formula & space group & method & remark & formation energy per atom [eV/atom] \\
\hline
monoclinic ordered TaNbVAs$_{0.5}$P$_{2.5}$ & Cm & DFT (LDA) & doubtful: it includes the strain energy of another functional's geometry & -0.9 \\
orthorhombic Ti$_{6}$Nb$_{3}$NiPd$_{2}$ & Cmmm & MACE-MPA-0 (machine-learned potential) & - & -0.3 \\
TiNiPtAl & F-43m & RPA@r²SCAN & - & -0.8 \\
orthorhombic NbPt$_{2}$ & Cmcm & r²SCAN+SOC & - & -0.7 \\
hexagonal KBrF$_{2}$ & P6$_{3}$/mmc & DFT-PBEsol & - & -1.8 \\
PdBaSbO6 & P312 & r²SCAN+rVV10 & - & -1.5 \\
tetragonal ordered Sc$_{0.5}$In$_{0.25}$Ga$_{0.25}$N & P4mm & DFT-HSE06 & - & -1.0 \\
CdHfN2 & R-3m & SevenNet-l3i5 (machine-learned potential) & - & -0.8 \\
cubic TaIrCu$_{4}$ & F$\bar{4}$3m & DFT-PBEsol & - & -0.1 \\
PdZn7 & Fm-3m & PET-OMAD-S (machine-learned potential) & - & -0.2 \\
rhombohedral Ba$_{2}$Au & R$\bar{3}$m & PET-OMAD-S (machine-learned potential) & - & -0.4 \\
La2ZnGa3Al4 & P-4m2 & vdW-DF-C09 & - & -0.5 \\